DFT results

* MgCuAl2 in Cmcm, neutral H interstitial, 32-atom cell, from the pure elements: PET-OMat-S (machine-learned potential) formation energy 0.44 eV